Calculated properties

When rhombohedral lacunar spinel GaMo4Se8 is calculated with r2SCAN, the μ_0M_s is 0.043 T.